DFT results

PBEsol gives SnAsTe3 (R3m) a line resistivity at 8 nm linewidth and 300 K (square cross-section) of 57.4 μΩ·cm.

PBEsol gives intermetallic Tm3Os (Pnma) a line resistivity at 8 nm linewidth and 300 K (square cross-section) of 134.8 μΩ·cm.

PBEsol gives AlB2-type NbB2 (P6/mmm) a line resistivity at 8 nm linewidth and 300 K (square cross-section) of 15.9 μΩ·cm.

PBEsol gives Ti5C3As2 (R-3m) a line resistivity at 8 nm linewidth and 300 K (square cross-section) of 42.6 μΩ·cm.

PBEsol predicts that Sn2Te3 (tin telluride) (P-3m1) has a line resistivity at 8 nm linewidth and 300 K (square cross-section) of 47.0 μΩ·cm.

PBEsol gives intermetallic LiHo4Al3 (I4/mmm) a line resistivity at 8 nm linewidth and 300 K (square cross-section) of 63.9 μΩ·cm.

PBEsol predicts that La3Pd4Ge4 (lanthanum palladium germanide) (Immm) has a line resistivity at 8 nm linewidth and 300 K (square cross-section) of 79.6 μΩ·cm.

PBEsol predicts that Cu3BS4 (I-42m) has a line resistivity at 8 nm linewidth and 300 K (square cross-section) of 46.5 μΩ·cm.